DFT results

Task: estimate the GGA-PBEsol result for V₈SiGe₃ (P422).
Answer: lowest optical phonon frequency at Γ (imaginary shown as negative) 83.66 cm⁻¹

Q: What does r²SCAN give for Al₄S₄TeSe (Imm2)?
A: The lowest optical phonon frequency at Γ (imaginary shown as negative) is 59.81 cm⁻¹, the ε∞ (isotropic average) is 4.671 and the static refractive index n(0) averaged over directions is 2.161.